Calculated properties

crystal	symmetry	system	theory	remark	result
W2NbIr	P42/mmc	on the lattice of Ta2NbIr	MS-PBEl	-	density of states within about 0.2 eV of the Fermi level 1.210 states/eV per atom
W2IrRu	P4/mmm	-	GGA-PBEsol	-	formation energy -0.12 eV per atom
Na<sub>2</sub>YBiTe<sub>4</sub>	P2/m, monoclinic	biaxial ε<sub>∥</sub> = -2%, (100) plane	HSE	-	calculated smallest direct gap 2.122 eV
Tl<sub>3</sub>TeBr	C2/m, monoclinic	biaxial ε<sub>∥</sub> = -3%, (100) plane	r²SCAN	without LO-TO splitting	highest zone-center phonon frequency 106 cm⁻¹
CdInGaSe<sub>2</sub>Te<sub>2</sub>	C2, monoclinic	[001] axis strained uniaxially by -1.2%	GGA-PBEsol	-	lowest optical phonon at the zone centre (negative if imaginary) 47.89 cm⁻¹
YScIn2N4	R3m	-3% uniaxial strain along [0001], other dimensions held	GGA-PBEsol	-	energy relative to the unstrained cell 12.60 meV/atom; uniaxial stress, positive in tension -10.66 GPa
V<sub>3</sub>WSi<sub>2</sub>	Fmm2, orthorhombic	-	PET-OMAD-S (machine-learned potential)	-	formation energy -0.44 eV per atom
Pt3Se4Te2	C2/m	-	r²SCAN+D3(BJ)	-	density of states within about 0.4 eV of the Fermi level 0.291 states/eV per atom
Ta<sub>5</sub>Co	Cmmm, orthorhombic	-	MACE-MPA-0 (machine-learned potential)	-	shear modulus (Hill average) 54.80 GPa; Young's modulus (Hill average) 150.1 GPa; Poisson's ratio (Hill average) 0.369; longitudinal speed of sound in a polycrystal 4.087 km/s; transverse speed of sound in a polycrystal 1.861 km/s; elastic Debye temperature 243.6 K
Sr<sub>2</sub>SeH<sub>2</sub>	I4/mmm, tetragonal	shear strain of +2.25% between the [110] and [001] directions	LDA	-	static dielectric constant 12.1
FeNi4	Immm	-	HSE	-	volume 11.3 Å³ per atom
LuNbO<sub>4</sub>	P4/nbm, tetragonal	-	r²SCAN	-	density 7.859 g/cm³; mean distance to the nearest neighbour 1.958 Å; lattice constant a 5.279 Å; lattice constant c 5.032 Å; mean distance from the Lu site to its 6 nearest neighbours 2.308 Å
Y2CN2O2	P-3m1	+4.5% shear strain between [11-20] and [1-100]	GGA-PBEsol	-	static dielectric constant 11.5
Hf2CSb	R-3m	-	GGA-PBEsol	-	resistivity at 300 K 29.0 μΩ cm
RbInGeBr6	P312	-	DD-RSH-CAM	-	calculated smallest direct gap 4.575 eV
LiHg<sub>2</sub>BSe<sub>4</sub>	I-4, tetragonal	biaxial ε<sub>∥</sub> = -3%, (001) plane	PET-MAD-S 1.6 (machine-learned potential)	without LO-TO splitting	highest zone-center phonon frequency 567 cm⁻¹